First-principles data

bare (001) surface of C54-TiSi$_2$, intact adsorbed TiI4, coverage 0.64 per nm² / r2SCAN on r2SCAN+rVV10 geometries (remark: the thin slab distorts; the surface is metastable, as it has a lower form; partly dissociated, with a bond stretched by over 18%) / work function (WF) of the surface with the adsorbed species 4.23 eV